First-principles data

1. triclinic ScTiPt2 in No. 2: r2SCAN (remark: the magnetic order is undecided) largest atomic moment 0.49 μB, magnetisation 0.00 T, size of the spin polarisation at Fermi level 0.00 %, lead of parallel spins over the best other order -1 meV per magnetic atom
2. monoclinic YTaF8 in No. 14: r²SCAN+rVV10 volume 12.6 Å³/atom